First-principles data

Calculations on copper incorporated on the boron sublattice in cubic boron nitride (charge +1, spin 3/2, about Td symmetry, nucleus: B with 4 N at 1.55 to 1.56 Å, 5.13 Å from the atom with the most spin, mean of 12 alike) with HSE yield a ¹¹B quadrupolar coupling constant C_Q of -0.08 MHz, an integrated spin magnetization in the atom's Voronoi volume of 0.003 electrons and a local p-channel spin population (PAW-sphere projection) of 0.002 electrons.